First-principles data

formula	space group	case	functional	remark	result
MgCdZn3Se5	R3m	-	BLYP	-	orientationally averaged effective hole mass (harmonic average) 0.330 m_e
AlGaTe2	Cm	-	rVV10	-	mean atomic volume 31.7 A^3/atom
NbRu5Si4	P4/mmm, No. 123	-	BEEF-vdW	doubtful	DOS near E_F (about ±0.2 eV) 0.369 states/eV per atom
ZnIn3AsS4	P1	-	DFT-HSE06	-	bulk modulus 32 GPa
CdLa2SiO6	R-3, No. 148	-	DFT-PBEsol	doubtful	orientationally averaged effective hole mass (harmonic average) 2.012 m_e
Ca2Rh3Al	R-3m, No. 166	-	DFT-PBEsol	-	softest optical mode frequency at q = 0 (negative if unstable) 99.10 cm^-1; e-ph resistivity at room temperature (I ∥ ab) 31.33 μΩ cm; phonon resistivity ρ_ph parallel to c at room temperature 22.07 μΩ cm; λ_e-ph 0.360; electron mean free path (EMFP) at room temperature 6.899 nm
Zn2SiGeSe6	R3	-	r2SCAN+D3(BJ)	-	calculated electronic band gap 0.59 eV
SnBi2Se2Te2	R3m, No. 160	(0001) in-plane biaxial strain of +0.8%	rVV10	-	softest optical mode frequency at q = 0 (negative if unstable) 30.02 cm^-1